DFT results

| Formula | Space group | System | Theory | DOS near EF (about ±0.2 eV) [states/eV per atom] |
|---|---|---|---|---|
| NiCo2Si2 | P3m1 | - | PBE | 0.824 |
| KLiAu₂ | No. 123 | at 2 GPa | PW91 | 0.233 |